First-principles data

GaN(0001):F (3 F per 4 top Ga) + 7.6 HF nm⁻², 1.05 nm² surface cell by r2SCAN+rVV10 (remark: a rebuilt layer, which a real surface needn't reach; from a provisional projection; the polar slab has an unscreened field) => mean ICOHP per H-N bond, added H with 1 N neighbors -9.12 eV, mean ICOBI per H–N bond, added H with 1 N neighbors 0.83